{"formula": "diamond cubic silicon", "sg": "No. 227", "case": "S(Si)–N(Si) center, charge state 0, C_3v symmetry", "xc": "r2SCAN", "average N–Si bond length (3 bonds of the defect N, 64-site supercell, single k-point) [Å]": 1.833, "average S–Si bond length (3 bonds of the defect S, 64-site supercell, single k-point) [Å]": 2.317, "total spin moment m_spin [μ_B]": 1}
{"formula": "4H-SiC", "sg": "P63mc", "case": "N on C's site next to N on C's site, 4H polytype, charge 0, Cs symmetry", "xc": "RPBE at r2SCAN's lattice", "mean bond length d_N–Si over 3 bonds of the defect N whose shortest bond to Si is the longer of the two [Å]": 1.852, "average N–Si bond length (3 bonds) for the defect N atom closer to its nearest Si [Å]": 1.820}